DFT results

r2SCAN meta-GGA run on Zn₆CuZr₂, (0001) thin film, around 11 Å in thickness, indices relative to the ordered structure's axes, outermost Zn exchanged for Ag finished: vacuum work function = 4.37 eV
r2SCAN meta-GGA run on Ti3CN2 [Cmcm], (010) surface, 12.7 Å film finished: mean NN distance = 2.079 angstrom, vertical distance between the film's topmost and bottommost nuclei = 10.79 angstrom, minimum nearest-neighbour distance = 2.001 angstrom
r2SCAN meta-GGA run on Al₃InP₃As [R3m], neutral In vacancy (V(In)), supercell size: 32 atoms (remark: doubtful: the moment doesn't fit the electron count, so bands are partly filled on this k-mesh) finished: net magnetic moment of the simulation cell (spin only) = 0.778 μ_B, maximum local spin moment = 0.443 μ_B
RS-DDH run on LaCrF6 [Fm-3m] finished: theoretical Eg = 8.74 eV
r2SCAN meta-GGA run on Sn₂La₆NO [Fm3̄m], Sn-site Al (Al(Sn)), site fraction 1/8 finished: D(E) averaged from about 0.4 eV below to about 0.4 eV above EF = 0.705 states/eV per atom
r2SCAN meta-GGA run on La₃Ba₃As₂PSe₃ [Cm] (remark: doubtful) finished: electron effective mass m* = 0.37 mₑ
HISS+SOC run on CoGe2, (100) film, about 7 Å thick, with Pt for the outermost Co finished: D(E) averaged from about 0.2 eV below to about 0.2 eV above EF = 0.340 states/eV per atom
r2SCAN+SOC run on Bi₃La [I4/mmm], (100) facet, t_film = 4.7 Å (remark: doubtful: it includes the strain energy of another functional's geometry) finished: surface energy per unit area = 0.51 J/m2
optB88-vdW run on Ga₄Pd₃Ba [P4/mmm], neutral Ba self-interstitial (Baᵢ), 32-atom supercell, referenced to the pure elements (remark: doubtful: it includes the strain energy of another functional's geometry) finished: E_f = 2.99 eV
r2SCAN meta-GGA run on Cd₂Hg [I4/mmm], (001) facet, t_film = 4.3 Å finished: vacuum work function = 4.25 eV
rev-vdW-DF2 run on ZnZr₂N [R3̄m], Zr-site Sn (Sn(Zr)), site fraction 1/14 finished: D(E) averaged from about 0.4 eV below to about 0.4 eV above EF = 0.492 states/eV per atom
HSE06 hybrid DFT run on ZnLi₂SiS₂Te₂ [C2] finished: theoretical Eg = 2.73 eV